DFT results

Ba₂NiUO₆ (space group Fm-3m) by r2SCAN+U → bulk modulus 125 GPa
Li₂AgIn (space group F-43m) by DFT-r2SCAN → bulk modulus 49 GPa